Formula & Space group & Method & Result \\
\hline
C₂₄H₃₀N₄NiO₂ & P-1 & r2SCAN+rVV10 & electron density of states mass 12 m_e; effective density of conduction states at 300 K 1e+21 per cm³; distance to the next conduction band 0.40 eV; hole mass 25 m_e; hole density of states mass 13 m_e; effective density of valence states at 300 K 1.2e+21 per cm³ \\
gallium vanadate & Pnc2 & r2SCAN & electron density of states mass 13 m_e; effective density of conduction states at 300 K 1.1e+21 per cm³; distance to the next conduction band 0.00 eV; hole mass 3.8 m_e; hole density of states mass 8.3 m_e; effective density of valence states at 300 K 6e+20 per cm³ \\
Li3Mn4O8 & C2/m & r2SCAN+U & electron density of states mass 4.2 m_e; effective density of conduction states at 300 K 2.2e+20 per cm³; distance to the next conduction band of its spin 0.47 eV; distance to the conduction bottom of the other spin 0.00 eV; hole mass 3.5 m_e; hole density of states mass 3.8 m_e \\
Ag₇PSe₆ & P2₁3 & r2SCAN & electron density of states mass 0.17 m_e; effective density of conduction states at 300 K 1.8e+18 per cm³; distance to the next conduction band 0.27 eV; hole mass 1.9 m_e; hole density of states mass 2.9 m_e; effective density of valence states at 300 K 1.2e+20 per cm³ \\